Simulation summary

With r²SCAN+rVV10, we obtain for the reaction NH2N(CH3)2(g) → NH2* + N(CH3)2* (dissociative adsorption; NH2 goes to the N atom and N(CH3)2 to the Al atom) at two top atoms that face each other across a trough (bare Al and bare N) on bare AlN(10-10) (in-plane supercell area of 1.23 nm²) (remark: this method missed its lab check on barriers) an activation barrier (from the adsorbed state) of 2.61 eV, a transition-state energy (relative to the separated reactants) of -0.22 eV and a reverse barrier of 0.91 eV. Calculations on the etch step (*Ge)GeCl3 → *GeCl + GeCl2(g) (GeCl2 leaving) on H-covered Ge(111) with one adatom bound to each topmost Ge (simulation cell of 1.25 nm²) with r²SCAN+rVV10 (remark: this method missed its lab check on barriers) yield an activation barrier of 1.14 eV, a reverse barrier (from the adsorbed products) of 0.54 eV and an overall barrier (largest rise from any state to a later one, desorption included) of 1.14 eV. With RPBE//r²SCAN+rVV10, we obtain for the reaction TiCl3* → TiCl2* + Cl* (further dissociation; following TiCl4 → TiCl3* + Cl*; the grafted Ti is bonded to three Ru of the surface) on bare Ru(0001) (1.01 nm² cell) (remark: not checked against measurements; a higher saddle may lie on the way; the forward barrier counts from a state in which a bond has already changed; the saddle covers only a later part of the step; the starting surface has a lower form) an activation barrier (largest rise from a minimum to a saddle) of 0.12 eV. With rev-vdW-DF2//r²SCAN+rVV10, we obtain for the etch step (*N)2(*NH)Si(SH) + HF(g) + H2O(g) → (*N)2SiF(SH) + *NH2 + H2O(g) (HF breaking the Si-N back bond (to *NH), with H2O as the proton's relay) on β-Si₃N₄(0001) (NH₂: 6.0 nm⁻², NH: 6.0 nm⁻²) (simulation cell of 1.50 nm²) (remark: r2SCAN+rVV10 missed its lab check on barriers; a higher saddle may lie on the way; a proton is already shared or passed in the adsorbed state; the path runs on past a lower adduct) an activation barrier (from the adsorbed state) of 2.24 eV and an overall barrier (largest rise from any state to a later one, desorption included) of 2.69 eV. With r²SCAN+rVV10, we obtain for the reaction Sn-O + H2O → Sn-OH + H-O of one molecule with one Sn-O bond in ZnSnO₃ in non-crystalline form (via the lowest-energy TS located among the bonds studied) (remark: barely checked against measurements; a learned potential made the glass; probably about 0.2 eV too low, to judge by coupled cluster on molecules; the search is unsure in glasses with a metal; the molecule may have easier ways to react; the attacked bond doesn't fully break) an activation barrier (from the molecule's lowest state beside the bond) of 0.76 eV. Calculations on the reaction H2Se(g) → SeH* + H* (dissociative adsorption) at the two atoms of one dimer (bare As and bare As) on β phase of the clean GaAs(001)-c(4×4) surface (middle dimer in its block, cell area 1.28 nm²) with rev-vdW-DF2//r²SCAN+rVV10 (remark: r2SCAN+rVV10 missed its lab check on barriers) yield an activation barrier (from the adsorbed state) of 0.95 eV, a transition-state energy (relative to the separated reactants) of 0.74 eV, a reverse barrier of 0.18 eV and an overall barrier (largest rise from any state to a later one) of 0.95 eV. Calculations on the etch step *OH + *OH → *O + H2O(g) (H2O forming from OH and a neighbouring OH; once the site has reacted with 2 HBr) on bare hex-La₂O₃(0001) (simulation cell of 1.20 nm²) with HSE06-D3(BJ)//r²SCAN+rVV10 (remark: not checked against measurements; the initial surface may have a lower form) yield an activation barrier of 1.12 eV. Calculations on the reaction Y-O + H2 → Y-H + H-O of one molecule with one Y-O bond in Y₂O₃ in non-crystalline form (single reaction site picked for a low TS: breaking bond 2.32 Å, first shell of attacked Y 6 O, first shell of leaving O 3 Y, angles to the bond at leaving atom 96° and 131°) with r²SCAN on r²SCAN+rVV10 geometries (remark: barely checked against measurements; a learned potential made the glass; other bonds change too; probably about 0.2 eV too low, to judge by coupled cluster on molecules; the search is unsure in glasses with a metal; includes the molecule's move from another atom, where it may react more easily) yield an activation barrier (from the molecule's lowest state beside the bond) of 0.09 eV. Calculations on the reaction (O)2InMe* + H2O → (O)2In(OH)* + CH4 (co-reactant's ligand exchange; following O-H* + InMe3 → O-InMe2* + CH4 and then O-H* + O-InMe2* → (O)2InMe* + CH4; the grafted In is bonded to three O of the surface) on hydroxylated bixbyite In2O3(111), with 3.4 bridging OH per nm² (1.78 nm² cell) with rev-vdW-DF2//r²SCAN+rVV10 (remark: r2SCAN+rVV10 missed its lab check on barriers; the barrier may be largely the molecule's release from another site) yield an activation barrier (from the adsorbed state) of 1.77 eV, a transition-state energy (relative to the separated reactants) of 1.01 eV and a reverse barrier (from the adsorbed products) of 1.34 eV. Calculations on the reaction O-Ta(NMe2)4* + O3 → O-Ta(NMe2)3(NMeCH2-OOOH)* (oxidant's insertion; following O-H* + Ta(NMe2)5 → O-Ta(NMe2)4* + HNMe2; the grafted Ta is bonded to one O of the surface) on hydroxylated (101) surface of α-cristobalite SiO₂, 4.9 OH nm⁻², all single silanols (A = 1.63 nm² per surface cell) with ωB97M-V//r²SCAN+rVV10 (remark: not checked against measurements; a higher saddle may lie on the way; a spin crossing wasn't calculated; an electron probably moves on adsorption; one determinant describes ozone poorly; the surface has already gained unpaired spins) yield an activation barrier (from the adsorbed state) of 0.69 eV. Calculations on the reaction Ge2H6(g) + H* → GeH3* + GeH4(g) (exchange with a surface group; the molecule's Ge atom gives one of its own H atoms to the leaving group, and takes the surface's) at a surface Sn atom next to Ge on hydrogen-passivated germanium (001) surface with 2×1 periodicity (A = 2.56 nm² per surface cell) with r²SCAN+rVV10 (remark: not checked against measurements; a lower path may exist) yield an activation barrier (from the adsorbed state) of 1.61 eV, a transition-state energy (relative to the separated reactants) of 1.26 eV and an overall barrier (largest rise from any state to a later one, desorption included) of 1.61 eV. With r²SCAN+rVV10, we obtain for the etch step Cl2(g) → Cl (held as an anion, near the surface but with no covalent bond to it) + Cl (on the site's neighbour Si and the site's own Si), with the surface's Si-Si (the named bond) parted (the first reaction of Cl2 near the Si-Si back bond of (*Ge)(*Si)SiCl2; once the site has reacted with 1 Cl2; Ge in place of one of the site's Si neighbours) on Si(100)-(2×1), with one Cl on each dimer atom (1.18 nm² cell) (remark: this method missed its lab check on barriers; another bond may react more easily; includes the strain of a crowded layer) an activation barrier (from the adsorbed state) of 0.87 eV, a transition-state energy (relative to the separated reactants) of 0.65 eV, a reverse barrier of 0.40 eV and an overall barrier (largest rise from any state to a later one) of 0.87 eV.